1. Y₂PbO₂ (space group No. 139), temperature: 1200: PET-MAD, by classical dynamics at 300 K α_L(300 K) from MD with a universal MLIP 11.8 10⁻⁶/K
2. SnGa₂Te (space group No. 122), temperature: 800: PET-MAD, by classical dynamics at 300 K α_L(300 K) from MD with a universal MLIP 10.4 10⁻⁶/K
3. HfSc₂Se₄ (space group No. 65), temperature: 1200: PET-MAD, by classical dynamics at 300 K α_L(300 K) from MD with a universal MLIP 14.2 10⁻⁶/K